DFT results

Formula  System  Theory  Result
the fourth intermediate in the aqueous cleavage of the Hf-O bond of Hf(OH)3-OHf(OH)3 (a cluster model of HfO2) by H3PO4  2 further explicit waters, etchant at 1 mol/L, a path on which the metal first binds the new group; at this point: with the bond whole and a new group other than water on the metal  B3LYP-D4/C-PCM  Hf-O distance (bond to the leaving group) 2.093 Å
second transition state in the aqueous cleavage of the Hf-O bond of Hf(OH)3-OAl(OH)2(H2O) (a cluster model of doped or mixed HfO2) by F⁻  3 further explicit waters, etchant at 1 mol/L, a path on which the metal first binds the new group; at this point: Hf-O breaks  B3LYP-D4/C-PCM  Hf-O distance (bond to the leaving group) 2.893 Å
first transition state in the aqueous cleavage of the Hf-O bond of Hf(OH)3-OY(OH)2(H2O) (a cluster model of doped or mixed HfO2) by H3PO4  3 further explicit waters, etchant at 1 mol/L, a path on which the metal first binds the new group; at this point: Hf-O forms  B3LYP-D4/C-PCM  Hf-O distance (bond to the leaving group) 2.107 Å; magnitude of the imaginary frequency 78 cm-1; Hf-O distance (forming bond) 3.166 Å; angle between the forming bond and the bond to the leaving group 75 degrees
third transition state in the aqueous cleavage of the Hf-O bond of Hf(OSiH3)2(OH)-OSiH3 (a cluster model of a silicate of Hf) by HCl  3 further explicit waters, etchant at 1 mol/L, its parts already together, a path on which the metal first binds the new group; at this point: Hf-O breaks  B3LYP-D4/C-PCM  Hf-O distance (bond to the leaving group) 2.757 Å; magnitude of the imaginary frequency 101 cm-1